DFT results

r²SCAN gives the point defect Fᵢ[0] in ordered In₀.₈Ga₀.₂N (R3m, no. 160) (pure-element reservoirs, 30-atom supercell) a formation energy E_f of -1.54 eV. PBEsol gives Ga₂PtCo₂IrMn₂ (P4̄m2, no. 115) a D(E) averaged from about 0.4 eV below to about 0.4 eV above E_F of 0.441 states/eV per atom, a spin polarization P close to the Fermi level of 61.74 % and a maximum atom-resolved spin moment of 3.195 Bohr magnetons. PBEsol predicts that Ir₂Y₅O₁₂ (C2/m, no. 12) has a B_0 of 161 GPa. r²SCAN+SOC predicts that an InPd₂Mg₃(110) slab (P4/mmm, no. 123) (d_slab = 4.4 Å) has an E_vac − E_F of 3.96 eV. r²SCAN predicts that Mn2Fe4Co (C2) has a D(E) averaged from about 0.4 eV below to about 0.4 eV above E_F of 0.724 states/eV per atom, a spin polarization P close to the Fermi level of -58.38 % and a maximum atom-resolved spin moment of 3.599 Bohr magnetons. HSE06 gives the point defect Sr_Rb in CuRbO (I4/mmm, no. 139) (1/12 substitution) (remark: doubtful) a net μ_spin per cell of 0.250 Bohr magnetons and a maximum atom-resolved spin moment of 0.007 Bohr magnetons. PET-MAD-S 1.6 (machine-learned potential) gives Sc5Ag4Al (P4/mmm) a B_0 of 77 GPa. HSE06 predicts that a neutral Ir vacancy (next to 12 Ir) in RuIr3 (P4/mmm) (32-atom cell, Ir-rich) (remark: doubtful: it includes the strain energy of another functional's geometry) has a formation energy E_f of 2.07 eV.